Within PBE, FePd3 (Pm-3m, cubic) (lattice fixed to that of FeCo3) (remark: without LO-TO splitting) is found to have a top optical phonon of 374 cm⁻¹.